DFT results

compound, symmetry, system, theory, remark, result
boron-doped wurtzite Al0.67Sc0.33N (16.7% of cation sites), -, "stress-free, one quasi-random Al24Sc16B8N48 cell, uniform polarization reversal through the layered hexagonal structure", DFT-LDA, the same calculation in r2SCAN+rVV10 missed its lab check; real films switch at far lower fields, "theoretical intrinsic coercivity from the steepest slope of the polarization-reversal path, forward 28.6 MV/cm; Ec (intrinsic, max. path slope, backward) 15.0 MV/cm"
C in place of N at the 180° domain wall on (10-10) in wurtzite AlN, -, "the zigzag inversion boundary IDB*, at -2% biaxial strain across the polar axis, charge -1, one defect per 92 Å² of wall", LDA on r²SCAN+rVV10 geometries, "not checked against measurements; uncorrected for its images' field, which can attract the wall", "E_bind (defect–wall, positive when attractive) 0.032 eV; magnitude of the defect energy difference between the two domains 0.000 eV"
aluminum nitride, -, "chlorine diffusing interstitially, path: the lowest for long-range travel, charge +1", r²SCAN, a rival form or path lies close; it may have changed its form; not checked against measurements, Em at +2% biaxial (001) in-plane strain 1.269 eV
Mo + Te system (two neutral atoms in free space), -, "lowest electronic state found, spin-unrestricted", scalar-relativistic r²SCAN, -, expectation value of the total spin-squared operator S² at r = 1.4 Å 2.02; expectation value of the total spin-squared operator S² at r = 1.5 Å 1.01; expectation value of the total spin-squared operator S² at r = 1.6 Å 1.01; expectation value of the total spin-squared operator S² at r = 1.8 Å 6.04; expectation value of the total spin-squared operator S² at r = 2 Å 6.07; expectation value of the total spin-squared operator S² at r = 2.2 Å 6.15
In2O3 (amorphous), -, "O atom (bonded to 4 In at 2.14 to 2.51 Å), defect-free, quenched sample 2", LAK on r²SCAN geometries, such values missed their lab check; a learned potential made the glass, electric quadrupole coupling constant C_Q of the O-17 nucleus 2.98 MHz
"NH2/NH-terminated amorphous Si3N4 (4.3 NH2/nm², 4.3 NH/nm²)", -, "reaction Ru(tmm)(CO)3 → Ru(tmm)(CO)2* + CO (Ru(tmm)(CO)3 = tricarbonyl(trimethylenemethane)ruthenium) at a full inhibitor layer of trichloro(propyl)silane (bound by Si(nPr)Cl3 + H* → SiC3H7Cl2* + HCl; 2.6 per nm²), less one molecule per cell,, 1.16 nm² cell", HSE06-D3(BJ)//r²SCAN+rVV10, not checked against measurements; its edge-sharing tetrahedra may be unusually reactive; one patch of a glass that a learned potential made; the slab has a lower form, "energy change of reaction from isolated reactants to adsorbed products 1.29 eV; ΔE, separated reactants → separated products 1.43 eV"
indium antimonide, F-43m, "in tension along [100], other stresses relaxed", RPBE, not checked against measurements, engineering tensile strain at peak stress 30 %
InGaZnO4 (amorphous), -, "O atom (bonded to 2 In and 1 Ga; 2.79 Å from the defect) at interstitial H (charge +1; as a hydroxyl; nearest metals In at 2.3 Å, Ga at 2.4 Å, In at 2.5 Å, Ga at 2.6 Å and Ga at 2.9 Å)", HSE06 on r²SCAN geometries, such values missed their lab check; a learned potential made the glass, electric quadrupole coupling constant C_Q of the O-17 nucleus 6.26 MHz
an isolated pair of neutral Ge and Sn atoms, -, "lowest electronic state found, spin-unrestricted", scalar-relativistic r²SCAN, -, number of unpaired electrons (nα − nβ) at r = 0.3 Å 0.00; number of unpaired electrons (nα − nβ) at r = 0.35 Å 2; number of unpaired electrons (nα − nβ) at r = 0.45 Å 2; number of unpaired electrons (nα − nβ) at r = 0.5 Å 2; number of unpaired electrons (nα − nβ) at r = 0.7 Å 2; number of unpaired electrons (nα − nβ) at r = 0.8 Å 0.00
Al + Hf system (two neutral atoms in free space), -, lowest electronic state found, scalar-relativistic r²SCAN, -, energy of the highest occupied orbital at an internuclear distance of 0.6 Å -4.03 eV; energy of the highest occupied orbital at an internuclear distance of 0.7 Å -3.86 eV; energy of the highest occupied orbital at an internuclear distance of 0.8 Å -3.81 eV; energy of the highest occupied orbital at an internuclear distance of 0.9 Å -3.62 eV; energy of the highest occupied orbital at an internuclear distance of 1 Å -3.85 eV; energy of the highest occupied orbital at an internuclear distance of 1.1 Å -3.91 eV
the reaction MoO2I2* → MoO2I* + I* on Mo(110) precovered with 10.7 O per nm², -, 1.12 nm² cell, r²SCAN+rVV10//rev-vdW-DF2, "the same calculation in rev-vdW-DF2 missed its lab check on clean surfaces' barriers; the layer rearranges into a higher form than its reference, and a lower one may exist; it may split as it lands; the layer has a lower arrangement that the search missed; the barrier may be far too high, as the path may not begin at the reactant's lowest pose; no saddle was found on the path", "forward barrier on the proposed reaction coordinate, measured from the adsorbed reactant 0.43 eV"
*Nb(CH2)(CH3)2Cl2 → *Nb(CH3)2Cl2 + *CH2 on the Si-terminated (10-12) facet of NbSi2, -, -, r²SCAN+rVV10//rev-vdW-DF2, this method puts whole depositions too far uphill; a bond is so stretched that an adsorbate may be little more than its pieces; the surface itself rearranges, ΔrE for separately adsorbed species -0.70 eV
gaseous tris(tert-butoxy)(hydroxy)silane (Si(OH)(OtBu)3), -, "Si atom (bonded to 4 O), isolated molecule", r²SCAN+rVV10, -, minimum Si–O bond length 1.62 angstrom; length of the longest silicon–oxygen bond 1.64 angstrom
nickel monosilicide, Pnma, "unsupported (001) film with a thickness of 0.84 nm, made, 12 atomic layers, both faces Si-terminated and cut 0.59 Å above the next Ni layer, with 5.9 N atoms/nm² adsorbed in an ordered layer on the top face, 300 K, current along [010]", PBEsol on rescaled r²SCAN geometries, not checked against measurements, ballistic conductance per unit width 7.37 G₀/nm; ballistic Landauer conductance per cross-sectional area G/A 0.685 ×10¹⁵ S/m²; Sharvin conductance per unit area relative to the bulk value 1.19; conductivity relative to bulk at the same constant relaxation time 0.890
Cl2 on hydroxylated α-cristobalite SiO2(101) with 4.9 Q3 silanols per nm², -, "coverage 0.61 per nm², intact", r²SCAN+rVV10, -, surface distortion energy 0.09 eV; E_def(adsorbate) 0.01 eV; ΔE_int of the deformed adsorbate and slab -0.46 eV; change in nonlocal dispersion energy on adsorption -0.14 eV; ΔZPE_ads 0.02 eV; maximum harmonic frequency of the adsorbate 502 cm-1
F + Kr system (two neutral atoms in free space), -, "lowest electronic state found, spin-unrestricted", scalar-relativistic r²SCAN, -, expectation value of the total spin-squared operator S² at r = 1 Å 0.75; expectation value of the total spin-squared operator S² at r = 1.1 Å 0.75; expectation value of the total spin-squared operator S² at r = 1.2 Å 0.75; expectation value of the total spin-squared operator S² at r = 1.3 Å 0.75; expectation value of the total spin-squared operator S² at r = 1.4 Å 0.75; expectation value of the total spin-squared operator S² at r = 1.5 Å 0.75
silicon carbide, P63mc, "single Shockley stacking fault (1SSF) (3,1) on the (0001) plane, 4H polytype, Zhdanov numbers counted towards the Si face", HSE06 on r²SCAN geometries, -, "electron potential-energy step across the fault, towards the cation face -0.002 eV"
bare TiN(100), -, "hexafluoroacetylacetone (enol) adsorbed, 1.16 nm² cell", r²SCAN+rVV10, not checked against measurements, molecular adsorption energy (negative if bound) -3.35 eV
(CH3)3CN adlayer on the N-terminated ε-TaN(10-11) surface, -, 1.96 nm² cell, rev-vdW-DF2, -, "work function of the adsorbate-covered surface at 0.5 per nm² 4.00 eV; mean net charge per adsorbate from Bader analysis, coverage 0.5 per nm² -1.02 e; work function of the adsorbate-covered surface at 1.0 per nm² 3.78 eV; mean net charge per adsorbate from Bader analysis, coverage 1.0 per nm² -0.98 e; work function of the adsorbate-covered surface at 1.5 per nm² 3.65 eV; mean net charge per adsorbate from Bader analysis, coverage 1.5 per nm² -0.99 e"
bare a-Al2O3, -, "Si atom (in Cl2Si; bonded to 2 Cl, and to 2 O of the surface) of reacted SiCl4 (split into Cl2Si (on O) and 2 × Cl (on Al)), coverage 0.90 per nm²", PBEsol ΔSCF on r²SCAN+rVV10 geometries, "not checked against measurements; one small patch, and a learned potential made the glass; other products may be lower", Si 2p3/2 binding energy shift relative to Si bonded to 4 Cl in gas-phase SiCl4 -0.53 eV
α-quartz GeO2, P3121, interstitial W, G0W0@r²SCAN + r²SCAN relaxation energies, "a lower state may be missing; spin-orbit coupling matters here, and is left out; less sure for a partly filled d or f shell; an unsure finite-size correction; the host's gap may be too narrow; not converged with the cell's size; not checked against measurements", ε(+4/+2) − Ev 2.50 eV
monoclinic HfO2, P21/c, "C on O's site next to Nb on Hf's site, charge -1, at a 4-fold site of O, C1 symmetry", HSE06 at r²SCAN's lattice, -, d(C–Nb) at the defect 1.903 angstrom
regular O site near the interface between amorphous InGa3Zn2O8 and amorphous Al2O3 on top of it, -, "0.7 Å into the amorphous Al2O3 from interface 1, total charge +1, reaction: O-H → H on another O, sought towards the channel's middle", HISS, one path at one site in one model; not checked against measurements, barrier height for the reverse reaction 1.72 eV
rutile-type TiO2 with 1 Hf substituted for Ti per 8 formula units, -, "(101) film clamped to the lattice of MoO2, space group P1, the ideal rutile cell's axes, single domain at 0 K and fixed strain", r²SCAN+rVV10 with PBEsol's Born charges and ε∞, "this method missed its lab check; for one orientation of the dopants; the cell is polar, so this may be a frozen ferroelectric's response; undoped rutile TiO2 comes out much too soft", isotropic average of the static dielectric tensor 133; out-of-plane ε(0) 148; total (electronic + ionic) dielectric constant along a 97.4; static permittivity εb 130; zero-frequency relative permittivity for E ∥ c 171
tmm adsorbed on Al-terminated RuAl(100), -, tmm: trimethylenemethane, optB88-vdW//rev-vdW-DF2, the same calculation in rev-vdW-DF2 missed its lab check, formation energy referenced to gas-phase CH4 and H2 2.43 eV
ZrIn2, I41/amd, r2SCAN structure, r²SCAN+SOC + Boltzmann transport with a constant mean free path, not checked against measurements, "orbital magnetoresistance with the field perpendicular to the current (three-axis average, field × mean free path = 100 T nm) 2.6 %; orbital magnetoresistance with the field perpendicular to the current (three-axis average, field × mean free path = 1000 T nm) 61 %; longitudinal orbital magnetoresistance Δρ/ρ at Bℓ = 100 T nm, averaged over three axes 1.2 %; longitudinal orbital magnetoresistance Δρ/ρ at Bℓ = 1000 T nm, averaged over three axes 27 %"
H + Zr system (two neutral atoms in free space), -, "lowest electronic state found, spin-unrestricted", scalar-relativistic ωB97M-V, unlike r2SCAN's, number of unpaired electrons (nα − nβ) at r = 0.35 Å 3; number of unpaired electrons (nα − nβ) at r = 0.4 Å 3; number of unpaired electrons (nα − nβ) at r = 0.6 Å 1; number of unpaired electrons (nα − nβ) at r = 0.7 Å 1; number of unpaired electrons (nα − nβ) at r = 1.2 Å 1; number of unpaired electrons (nα − nβ) at r = 1.3 Å 1
amorphous 1:4:1 indium-gallium-zinc oxide, -, "Ga atom (neighbours O at 1.78, 1.81 and 1.87 Å; nearest metal Ga at 2.90 Å; 1.55 Å from the defect) at an O vacancy (charge +1; the missing O was bonded to 1 In and 2 Ga; nearest metals Ga at 1.5 Å, Ga at 1.8 Å, In at 2.2 Å, Ga at 3.4 Å and In at 3.4 Å)", HSE06 on r²SCAN geometries, not checked against measurements; a learned potential made the glass; this method's Ga and In couplings were 30 to 70% too small in two measured radicals; the isotropic part lacks core polarization; this form is never the stable one in HSE06, ⁶⁹Ga isotropic HFC constant 787 MHz; smallest-magnitude ⁶⁹Ga A-tensor principal value 728 MHz; ⁶⁹Ga hyperfine principal value (intermediate in magnitude) 735 MHz; ⁶⁹Ga hyperfine principal value (largest in magnitude) 896 MHz
ion-pair production in the gas phase (e + RuH2(CO)4 → RuH(CO)4⁺ + H⁻ + e), -, -, r²SCAN-D4//ωB97X-D3(BJ), not checked against measurements, thermochemical reaction threshold ΔE(0 K) 9.48 eV
gas-phase MoF5 fragmenting into MoF4 and atomic fluorine, -, -, B2GP-PLYP-D3(BJ)//ωB97X-D3(BJ), not checked against measurements, BDE at 0 K 4.01 eV
added Ru atom in a-HfSiO4, -, mean over cells' lowest sites, HSE06 on r²SCAN geometries, not checked against measurements; a learned potential made the glass, ε(+4/+3) − Ev 0.89 eV; ε(+3/+2) − Ev 2.04 eV; ε(+2/+1) − Ev 3.31 eV; ε(+1/0) − Ev 3.75 eV; ε(0/−1) − Ev 4.22 eV
aqueous cleavage of the Si-P bond of SiH2(OH)-PH2 (a cluster model of phosphorus-doped silicon) by water, -, "3 further explicit waters, in pure water, associative path", LC-ωPBE-D3(BJ)/SMD//B3LYP-D4, this method missed its lab check, "Gibbs free energy of the reactant complex relative to the separated reactants at 25 °C 17.2 kJ mol⁻¹; Gibbs free energy of the first transition state (Si-O bond formation and 3 H transfers) relative to the separated reactants at 25 °C 90.0 kJ mol⁻¹; ΔG(INT) vs. separated reactants (adduct, 25 °C) 79.3 kJ mol⁻¹; ΔG_TS2 (Si-P breaking + 3 H transfers, T = 25 °C, relative to the free reactants) 96.6 kJ mol⁻¹; Gibbs free energy of the product complex relative to the separated reactants at 25 °C -58.6 kJ mol⁻¹"